{"formula": "PrOs2", "sg": "P63/mmc", "xc": "r2SCAN meta-GGA", "E_form [eV/atom]": -0.06}
{"formula": "Ti₂O₂Te", "sg": "P4₂/nmc", "xc": "Meep, on r2SCAN+U with the gap of HSE06", "polarization extinction ratio (PER) of the wire grid at 365 nm [dB]": 7.9, "wire-grid polarizer transmittance at 365 nm [%]": 80}
{"formula": "WBO₃", "sg": "R3̄c", "xc": "r2SCAN+U", "calculated smallest direct band-gap energy Eg,dir [eV]": 3.72}
{"formula": "orthorhombic Ti₃Sn", "xc": "r2SCAN, from the Fermi surface", "average unscreened plasma frequency [eV]": 1.76}
{"formula": "CsInSb₄ (cesium indium antimonide)", "sg": "C2", "case": "temperature: 600, bands: hse06, carriers: electrons, doping: 19", "xc": "strained cells' stresses (r2SCAN+rVV10)", "AMSET input longitudinal modulus [GPa]": 30}
{"formula": "RhCuAl₂ intermetallic", "sg": "Fm3̄m", "xc": "r2SCAN meta-GGA", "mean interband contribution to Im ε between 800 and 2500 nm": 11.3, "mean absorption cross section per unit volume of a small sphere in water at wavelengths from 700 to 1350 nm [μm² per μm³]": 2.9, "mean absorption cross section per unit volume of a small sphere in water at wavelengths from 400 to 700 nm [μm² per μm³]": 25.6}
{"formula": "BaLa₄O₆ (barium lanthanum oxide)", "sg": "Cmcm", "xc": "r2SCAN, from the optical spectrum", "Drude plasma frequency [eV]": 2.02}
{"formula": "2H-WSe₂", "sg": "P6₃/mmc", "xc": "r2SCAN+rVV10", "r2SCAN-BTE phonon thermal conductivity at 300 K, maximised over all directions [W/(m K)]": 57.50}
{"formula": "ScAlSi (scandium aluminum silicide)", "sg": "Cmcm", "case": "spin-orbit: if heavy", "xc": "r2SCAN meta-GGA", "lowest principal value of ρe-ph at 300 K from r2SCAN with any correction for spin-orbit interaction [uOhm cm]": 12.12, "resistivity anisotropy ρ_max/ρ_min (r2SCAN, with any spin-orbit correction)": 2.42, "r2SCAN Ziman electron-phonon resistivity at 77 K, SOC-corrected where applicable [uOhm cm]": 1.42, "d ln ρe-ph/dT at T = 300 K (r2SCAN, SOC-corrected where applicable) [% per K]": 0.404, "Drude relaxation time at 300 K (r2SCAN, with any spin-orbit correction) [fs]": 16.9, "unscreened free-carrier plasma energy (r2SCAN meta-GGA, any SOC correction included) [eV]": 4.19}
{"formula": "RbKTa₂O₆ (rubidium potassium tantalum oxide)", "sg": "Fm3̄m", "xc": "at 0 K, PBEsol", "largest clamped electro-optic coefficient [pm/V]": 119.55, "largest product of refractive index cubed and clamped Pockels coefficient [pm/V]": 1536.5, "largest clamped electro-optic figure of merit n³r/ε with ε along the field [pm/V]": 6.99}
{"formula": "Be₂AlVO₆ (beryllium aluminum vanadium oxide)", "sg": "P1̄", "case": "temperature: 300, grain: 20, mass of: Be, mass: 24.3", "xc": "Boltzmann equation in the hybrid HSE06, with Be's mass set to 24.3", "relative coherence contribution to the lattice thermal conductivity at 300 K (BTE, HSE06, mass of one element modified) [%]": 5.94, "4ph share of the total scattering rate of heat-carrying phonons at 300 K (HSE06 phonon BTE, mass substitution on one element) [%]": 3.3, "MFP above which phonons carry half of the heat at 300 K (HSE06 Boltzmann transport, mass of one element altered) [nm]": 57.7, "a-axis lattice thermal conductivity at 300 K (BTE, HSE06, atomic mass of one element modified) [W/(m K)]": 12.43, "lattice thermal conductivity along the b axis at 300 K from the Boltzmann transport equation in HSE06 with the atomic mass of one element changed [W/(m K)]": 14.36, "c-axis κL at 300 K (HSE06, phonon BTE, one element's mass modified) [W/(m K)]": 9.35}
{"formula": "Na5Tb4Si4O16F", "sg": "I-4", "xc": "r2SCAN meta-GGA", "E_form [eV/atom]": -3.21}
{"formula": "LiBeSc₂Ti₄N₇", "sg": "R3m", "xc": "r2SCAN meta-GGA", "magnetic moment [μB/atom]": 0.00}
{"formula": "Mg₆Pt₅H₇ (magnesium platinum hydride)", "sg": "C2/m", "case": "(111) surface plane", "xc": "r2SCAN meta-GGA", "γ_surf [J/m2]": 0.91}
{"formula": "TlSrHfTaO6", "sg": "P4/nmm", "case": "temperature: 300", "xc": "Boltzmann equation in the hybrid HSE06", "mean phonon thermal conductivity at 300 K from Boltzmann transport with the HSE06 hybrid functional [W/(m K)]": 3.90, "κL along the lowest-κ direction at 300 K (HSE06, BTE) [W/(m K)]": 3.07, "lattice thermal conductivity anisotropy ratio κ_max/κ_min at 300 K (BTE, HSE06)": 1.41, "mode-averaged phonon linewidth normalized by frequency at 300 K with the HSE06 hybrid functional [%]": 2.7, "relative weight of the Wigner coherence term in κ_lat at 300 K (BTE with the HSE06 hybrid functional) [%]": 13.64}
{"formula": "NdScTe6", "sg": "Pm", "xc": "r2SCAN+rVV10", "width of the hyperbolic energy window [eV]": 0.27, "chroma in the L*a*b* color space": 4, "color coordinate L*": 65, "a* (+ red, − green)": 3, "colour coordinate b*": 3, "lowest of the three principal plasma energies [eV]": 0.60}